Hf on In's site with added H near the interface of amorphous Al2O3 on bixbyite In2O3(001), 3.7 Å into the bixbyite In2O3 from interface 1 / HSE06 (remark: one site in one model; shallow levels aren't counted) / stable charge state across the band gap of bixbyite In2O3 2 e